Simulation summary

DFT-r2SCAN run on amorphous InGaZnO4 of low density (4.75 g/cm³), O atom (bonded to 1 In, 1 Ga and 1 Zn; 3.31 Å from the defect) at an O vacancy (charge +2; the missing O was bonded to 2 In and 1 Ga; nearest metals In at 2.1 Å, In at 2.3 Å, Ga at 2.7 Å, Ga at 3.3 Å and Ga at 3.9 Å) (remark: such values missed their lab check; a learned potential made the glass) finished: ¹⁷O NMR quadrupolar coupling parameter C_Q = 4.67 MHz, asymmetry parameter η of the electric field gradient tensor = 0.81